According to PBEsol on r2SCAN geometries, Si on Hf's site (3.6 Å into the monoclinic HfO2(010) from the electrode's outer plane; nearest its centre are Si at 0.0 Å, O at 1.6 Å and O at 1.6 Å) in a stack of TiN(001)/m-HfO2(010)/TiN(001) stack with 3.7 extra O atoms per nm² (remark: atoms' shifts narrowly missed their lab check; one small model of the interface; includes a wider rearrangement of the stack) has an initial-state Hf 4f binding-energy shift caused by the defect (one atom 3.1 Å from the defect's centre) of 0.09 eV, an initial-state O 1s binding-energy shift caused by the defect (one atom 3.3 Å from the defect's centre) of 0.03 eV, an initial-state Hf 4f binding-energy shift caused by the defect (one atom 3.4 Å from the defect's centre) of 0.21 eV, an initial-state O 1s binding-energy shift caused by the defect (one atom 3.4 Å from the defect's centre) of 0.06 eV, an initial-state Ti 2p binding-energy shift caused by the defect (one atom 3.5 Å from the defect's centre) of 0.39 eV and an initial-state Hf 4f binding-energy shift caused by the defect (one atom 3.5 Å from the defect's centre, the lower in value of 2 sorts there) of -0.05 eV.